Formula; System; Functional; Remark; Result
amorphous InGaZnO₄; "Zn atom (bonded to 4 O; 3.47 Å from the defect) at an O vacancy (charge +2; the missing O was bonded to 1 In, 2 Ga and 1 Zn; nearest metals In at 2.3 Å, Zn at 2.3 Å, Ga at 2.4 Å, Ga at 2.7 Å and Ga at 2.9 Å)"; HSE06 on r2SCAN geometries; "such values missed their lab check; a learned potential made the glass; includes a lasting rearrangement of the glass"; ⁶⁷Zn NQCC (C_Q) 21.9 MHz
In-Zn-O in the amorphous phase (In:Zn at. ratio 1:1); "Zn atom (neighbours O at 1.94, 1.94, 2.03, 2.25 and 2.27 Å; nearest metal Zn at 2.94 Å; 2.42 Å from the defect) at interstitial H (charge +1; as a hydroxyl; nearest metals Zn at 2.4 Å, In at 2.5 Å, Zn at 2.6 Å, In at 2.6 Å and In at 2.7 Å)"; DFT-r2SCAN; "such values missed their lab check; a learned potential made the glass"; "⁶⁷Zn NQCC (C_Q) -22.6 MHz; quadrupolar asymmetry 0.78"
a-In–Ga–Zn–O with cation ratio In:Ga:Zn = 1:3:6; Zn atom (bonded to 5 O at 1.96 to 2.35 Å), pristine, quenched model 3; r2SCAN with semicore states; "such values missed their lab check; a learned potential made the glass"; ⁶⁷Zn NQCC (C_Q) 35.3 MHz
amorphous In-Zn oxide (In:Zn = 1:3); "Zn atom (bonded to 5 O; 3.12 Å from the defect) at an O vacancy holding two H (charge 0; as two H on metals; the missing O was bonded to 1 In and 3 Zn; nearest metals Zn at 1.9 Å, Zn at 2.1 Å, Zn at 2.2 Å, In at 2.3 Å and Zn at 3.0 Å)"; HSE06 on r2SCAN geometries; "such values missed their lab check; a learned potential made the glass"; ⁶⁷Zn NQCC (C_Q) 35.7 MHz